Simulation summary

LAK on r2SCAN geometries predicts that a Zn atom (bonded to 4 O; 3.94 Å from the defect) at interstitial H (charge -1; as a hydroxyl; nearest metals Zn at 2.4 Å, Ga at 2.5 Å, Ga at 2.7 Å, Zn at 2.9 Å and Zn at 2.9 Å) in amorphous InGaZnO4 (remark: such values missed their lab check; a learned potential made the glass; it may ionize in a larger cell; metals trap two of the electrons, and in HSE06 such forms are almost never as stable as charge +1) has a quadrupole coupling C_Q of ⁶⁷Zn of 20.8 MHz. harmonic transition-state theory on r2SCAN+rVV10//rev-vdW-DF2 gives the reaction H2O* + Cl* → HCl* + OH* on Si-terminated C54-TiSi2(111) (remark: the same calculation in rev-vdW-DF2 missed its lab check on barriers) a log10 of the forward rate constant in s⁻¹ (200 °C, per site at unit coverages) of 8.7, a log10 of the forward rate constant in s⁻¹ (300 °C, per site at unit coverages) of 9.3, a log10 of the forward rate constant in s⁻¹ (400 °C, per site at unit coverages) of 9.7 and a log10 of the backward rate constant in s⁻¹ (300 °C, per site at unit coverages) of 10.9. r2SCAN+rVV10 predicts that t-phase Hf0.5Zr0.5O2 (space group P42/nmc) with 3.12 cation% Sc and 3.12 cation% P (fully relaxed, single Hf15Zr15ScPO64 SQS) (remark: this method missed its lab check; functionals disagree widely) has a mean static permittivity (at fixed strain) of 49.1, a lowest principal static permittivity (at fixed strain) of 21.6, a middle principal static permittivity (at fixed strain) of 58.6 and a highest principal static permittivity (at fixed strain) of 67.1. CCSD(T)//ωB97X-D3(BJ) predicts that gaseous SiF2(SH) (name: difluoro(sulfanyl)silicon) (remark: not checked against measurements) has a vertical ionization energy of 9.19 eV, an adiabatic ionization energy of 7.88 eV, a vertical electron affinity of 1.51 eV, an adiabatic electron affinity of 2.34 eV and an anion vertical detachment energy of 3.04 eV. transition-state theory on ωB97M-V//r2SCAN+rVV10 gives (ethylcyclopentadienyl)(pyrrolyl)ruthenium adsorbed on a full inhibitor layer of acetic acid (bound by AcOH + OH* → C2H3O2* + H2O; 0.7 per nm²) on methylated a-SiO2 representing SiOCH, with surface densities of 2.8 nm⁻² for Si-CH3 and 1.4 nm⁻² for OH (1.45 nm² periodic slab model) (remark: not checked against measurements; one patch of a glass that a learned potential made; the slab may have a lower form; with estimated vibrations) a Arrhenius activation energy of molecular desorption (250 °C) of 0.62 eV, a log10 of the rate constant of molecular desorption in s⁻¹ (150 °C) of 10.5, a log10 of the rate constant of molecular desorption in s⁻¹ (250 °C) of 11.9 and a log10 of the rate constant of molecular desorption in s⁻¹ (350 °C) of 12.9. RPBE//rev-vdW-DF2 predicts that the MoF2/Mo(321) adsorption system (remark: the same calculation in rev-vdW-DF2 missed its lab check; some starts fell apart, so it may be short-lived) has a formation energy (against Mo(s), HF(g) and H2(g)) of -1.88 eV. r2SCAN with HSE06 band edges predicts that a substitutional magnesium dopant in diamond cubic Si [Fd-3m, cubic] (remark: a charge may not be stable) has a transition level above valence band (-1/-2) of 1.03 eV and a transition level below conduction band (-1/-2) of 0.11 eV. transition-state theory on rev-vdW-DF2//r2SCAN+rVV10 gives the etch step HCl(g) → Cl (on 1 Al) + H (on 3 Al) (HCl breaking its H-Cl bond) on adsorbate-free Al(111) (in-plane supercell area: 1.10 nm2) (remark: not checked against measurements) a log10 of the rate of crossing the barrier in s⁻¹ (from the gas at 1 Torr, per free site, 25 °C) of 4.4, a log10 of the rate of crossing the barrier in s⁻¹ (from the gas at 1 Torr, per free site, 250 °C) of 4.1, a log10 of the rate of crossing the barrier in s⁻¹ (from the gas at 1 Torr, per free site, 600 °C) of 4.1, a log10 of the rate constant of crossing the barrier in s⁻¹ (from the adsorbed state, 25 °C) of 10.1 and a log10 of the rate constant of crossing the barrier in s⁻¹ (from the adsorbed state, 250 °C) of 10.8. r2SCAN meta-GGA gives a freestanding (001) thin film (t = 0.84 nm) of orthorhombic NiSi [Pnma, orthorhombic] (12 atomic layers, Si termination top and bottom, bulk-truncated d12(Si–Ni) = 0.59 Å) a relaxed interlayer spacing (layers 1 and 2 from the top) of 0.429 Å, a relaxed interlayer spacing (layers 2 and 3 from the top) of 0.624 Å and a relaxed interlayer spacing (layers 3 and 4 from the top) of 0.508 Å. harmonic transition-state theory on RPBE//rev-vdW-DF2 gives RhO(chd)* → RhO* + chd* on the Rh(111) surface (chd: 1,3-cyclohexadiene) (remark: DFT didn't follow the whole path) a log10 of the forward rate constant in s⁻¹ (200 °C) of -0.9, a log10 of the forward rate constant in s⁻¹ (300 °C) of 1.3, a log10 of the forward rate constant in s⁻¹ (400 °C) of 2.8 and a log10 of the backward rate constant in s⁻¹ (300 °C, per site at unit coverages) of 7.9. ωB97M-V with measured sublimation enthalpies predicts that the reaction Ru(MeCp)2(g) + 31 O3(g) → Ru(s) + 12 CO2(g) + 31 O2(g) + 7 H2O(g) (remark: this method missed its lab check) has a reaction enthalpy at 298 K of -125.54 eV. rev-vdW-DF2 predicts that atomic Si adsorbed on Si-terminated Mo3Si(110) has a net Bader charge on the adsorbate of -0.14 e, a work function change on adsorption (one adsorbate per 1.35 nm²) of 0.05 eV and a highest harmonic wavenumber of the adsorbate of 298 cm-1. DD-PBE0 on HSE06 geometries gives arsenic on the zirconium site in monoclinic ZrO2 [P21/c, monoclinic] (charge 0, spin 1/2, about C1 symmetry, nucleus: As with 4 O at 1.78 to 2.15 Å, part of the defect and with the most spin) (remark: this charge is never the stable one) a quadrupole coupling eQVzz/h of ⁷⁵As of -80.8 MHz and a net spin on the atom (in its Voronoi cell) of 0.346 electrons. HISS gives interstitial O in amorphous In2O3 (at a site where it rests at charge 0 as a peroxide ion, with O bonded to In at 2.13 Å, In at 2.21 Å, and O bonded to In at 2.18 Å, In at 2.28 Å) (remark: a learned potential made the glass; not checked against measurements, and a related check on crystals missed; a single hole may be bound too weakly; one site in one model) a transition level below conduction band (0/-1) of 0.27 eV, a transition level below conduction band (-1/-2) of 1.27 eV, a transition level above valence band (0/-1) of 2.61 eV and a transition level above valence band (-1/-2) of 1.61 eV. ωB97M-V/SMD//B3LYP-D4 gives the intermediate formed during Sc–N scission of the ScN model cluster Sc(OH)2(H2O)-NHSc(OH)2(H2O) by aqueous HF (3 further explicit waters, etchant at 1 mol/L, a path on which the metal first binds the new group; at this point: with the bond whole and a new group other than water on the metal) a Sc-N Wiberg bond order (bond to the leaving group) of 0.48, an intrinsic atomic orbital charge on the central Sc of 1.40 e, an intrinsic atomic orbital charge on the leaving N of -1.01 e and a Sc-F Wiberg bond order (new bond) of 0.65. transition-state theory on ωB97M-V//r2SCAN+rVV10 predicts that the reaction MoO2Br2 → MoO2Br* + Br* on a-WO3 surface (4.1 OH nm⁻²) representing the native oxide of tungsten (surface cell area 1.46 nm², p = 10 Pa) (remark: r2SCAN+rVV10 missed its lab check on sticking probabilities; a lower path may exist; a structure isn't fully relaxed; one patch of a glass that a learned potential made; the saddle may be that of another motion; with estimated vibrations) has a log10 of the rate constant of the reaction from the adsorbed state in s⁻¹ (250 °C) of 8.7. ωB97M-V//r2SCAN+rVV10 predicts that the reaction WF6 → WF5* + F* on a-Al2O3 slab with 7.2 surface OH per nm² (1.11 nm² periodic slab model) (remark: r2SCAN+rVV10 missed its lab check on barriers; a higher saddle may lie on the way; one patch of a glass that a learned potential made; other bonds change too; the saddle may be that of another motion; the slab has a lower form) has a transition-state energy (relative to the separated reactants) of -1.54 eV. PW6B95-D3(BJ)//ωB97X-D3(BJ) predicts that the reactant complex of the gas-phase protolysis Ir(acac)(CO)2 + HCOOH → Ir(HCOO)(CO)2 + Hacac (singlet; Hacac: acetylacetone (enol), acac: acetylacetonate) (remark: not checked against measurements) has an enthalpy at 298 K relative to the separated reactants of -25.8 kJ/mol. HSE06 on r2SCAN geometries predicts that an O atom (bonded to 3 In; 3.43 Å from the defect) at an O vacancy (charge +2; the missing O was bonded to 3 In and 1 Zn; nearest metals In at 2.4 Å, In at 2.5 Å, In at 2.6 Å, Zn at 2.8 Å and In at 3.5 Å) in amorphous In-Ga-Zn oxide (In:Ga:Zn = 3:1:2) (remark: such values missed their lab check; a learned potential made the glass) has a quadrupole coupling C_Q of ¹⁷O of 6.22 MHz. ωB97M-V//ωB97X-D3(BJ) gives gaseous SOI2 (name: diiodooxosulfur) a I 5p share of the orbital emptied by vertical ionization of 49 %, a O 2p share of the orbital emptied by vertical ionization of 27 %, a S 3p share of the orbital emptied by vertical ionization of 15 %, a S 3s share of the orbital emptied by vertical ionization of 6 % and a root-mean-square radius of the orbital emptied by vertical ionization of 2.2 Å. RPBE at r2SCAN's lattice gives a pair made of sulfur on the oxygen site and hydrogen in an interstitial position in monoclinic HfO2 [P21/c, monoclinic] (charge +1, at a 3-fold site of O, C1 symmetry, local vibrational mode: the highest of 2, mainly a stretch of O-H) a harmonic wavenumber of 3482 cm-1. rev-vdW-DF2//r2SCAN+rVV10 predicts that the reaction HfCpCl3 → C5H4Cl3Hf* + H* (by C-H scission; HfCpCl3 = trichloro(cyclopentadienyl)hafnium) at a full inhibitor layer of butanethiol (bound by BuSH → C4H9* + S* + ½ H2; 2.7 per nm²) on bare tungsten(110) (1.48 nm² periodic slab model) (remark: not checked against measurements; the inhibitors move aside, over an unknown barrier) has a transition-state energy (relative to the separated reactants) of 0.54 eV, an activation barrier (from the adsorbed state) of 1.21 eV, a shift of the transition-state energy by the inhibitor (inhibited less uninhibited surface, each at its best site) of 2.99 eV and a reaction energy (from the separated reactants to the adsorbed products) of -0.39 eV. PBEsol on r2SCAN geometries gives Ti on W's site in W2N [I41/amd] (remark: not checked against measurements; the host's order may not be its lowest) a solution energy (against bulk Ti and bulk W) of -2.61 eV. scalar-relativistic MP2 predicts that an isolated pair of neutral La and Bi atoms (lowest electronic state found, relative to the separate atoms) (remark: not checked against measurements; lacks spin-orbit coupling, which matters here) has an interaction energy (1.2 Å apart) of 178.6 eV, an interaction energy (1.3 Å apart) of 123.3 eV, an interaction energy (1.4 Å apart) of 86.16 eV, an interaction energy (1.5 Å apart) of 60.42 eV, an interaction energy (1.6 Å apart) of 42.20 eV and an interaction energy (1.8 Å apart) of 19.87 eV. ωB97M-V//PBE0-D3(BJ) gives the gas-phase reaction GeCl3Br → GeCl3 + Br a bond dissociation enthalpy at 298 K of 298.5 kJ/mol, a Gibbs energy of reaction at 298 K and 1 bar of 257 kJ/mol, a Gibbs energy of reaction at 500 K and 1 bar of 228 kJ/mol and a Gibbs energy of reaction at 700 K and 1 bar of 199 kJ/mol. r2SCAN+rVV10 gives Ir(111), with a quarter layer of O in fcc hollows (2×2), after adsorbing 15.7 Cl per nm² (1.02 nm² cell) (remark: a rebuilt layer, which a real surface needn't reach; from a provisional projection) a mean Cl-Ir ICOHP (added Cl bonded to 1 Ir) of -3.85 eV and a mean Cl-Ir bond order ICOBI (added Cl bonded to 1 Ir) of 0.66. r2SCAN ΔSCF on r2SCAN+rVV10 geometries gives an In atom (in CH3In; bonded to C, and to N and Ga of the surface) of reacted InMe3 (split into CH3In (on Ga and N), CH3 (on N) and CH3 (on Ga)) on bare GaN(10-10) (coverage 1.01 per nm²) (remark: not checked against measurements; other products may be lower) a core-level In 3d5/2 binding-energy shift (relative to In bonded to 3 C in gaseous InMe3) of -0.59 eV, an initial-state part of the In 3d5/2 shift (relative to In bonded to 3 C in gaseous InMe3) of 1.24 eV and a final-state (screening) part of the In 3d5/2 shift (relative to In bonded to 3 C in gaseous InMe3) of -1.83 eV. harmonic transition-state theory on r2SCAN+rVV10//rev-vdW-DF2 predicts that AlFI2* → AlFI* + I* on Al/Rh-terminated RhAl(110) (remark: the same calculation in rev-vdW-DF2 missed its lab check on barriers; a bond is so stretched that an adsorbate may be little more than its pieces) has a log10 of the forward rate constant in s⁻¹ (200 °C) of 10.0, a log10 of the forward rate constant in s⁻¹ (300 °C) of 10.5 and a log10 of the forward rate constant in s⁻¹ (400 °C) of 10.8. B2GP-PLYP-D3(BJ)//ωB97X-D3(BJ) gives the reaction Au(C2H4)(g) + e⁻ → Au⁻(g) + C2H4⁺(g) + e⁻ (remark: not checked against measurements) a thermochemical threshold energy at 0 K of 8.69 eV. r2SCAN+rVV10 predicts that (tert-butyl)phosphine adsorbed on a-Si2N2O with NH2, OH and NH surface densities of 1.7, 3.4 and 3.4 nm⁻² (1.18 nm² periodic slab model) (remark: not checked against measurements; one patch of a glass that a learned potential made; the slab has a lower form) has a molecular adsorption energy (negative if bound) of -0.54 eV. r2SCAN+rVV10 gives wurtzite Al0.83Sc0.17N with O on 6.25% of the anion sites and compensating vacancies on 2.08% of the cation sites (stress-free, one quasi-random Al39Sc8N45O3 cell) a density of 3.314 g/cm³, an effective polar phonon frequency (perpendicular to c) of 640 cm-1 and an effective polar phonon frequency (along c) of 500 cm-1. ωB97M-V/SMD//B3LYP-D4 predicts that Ge–N bond cleavage in Ge(OH)3-NH2 (a cluster model of an oxidized germanium nitride surface) by H3PO4 in aqueous solution (3 added explicit waters, c(etchant) = 1 mol/L, along the associative path) (remark: this method missed its lab check; the change with temperature is unreliable) has a Gibbs energy barrier at 80 °C (largest rise from the reactants or any minimum reached first) of 41.7 kJ/mol, a log10 of the Eyring rate per bond in s⁻¹ (80 °C, 1 mol/L of etchant) of 6.7, a Gibbs energy barrier at 160 °C (largest rise from the reactants or any minimum reached first) of 41.5 kJ/mol and a log10 of the Eyring rate per bond in s⁻¹ (160 °C, 1 mol/L of etchant) of 8.0.